Calculated properties

According to PBE+D4, a sheet of SiP has an ionization energy of 5.76 eV. According to MACE-MPA-0 (machine-learned potential), a neutral In vacancy in InGaCuO4 (R3m) (28-atom cell, from the pure elements) has a formation energy E_f of 5.53 eV.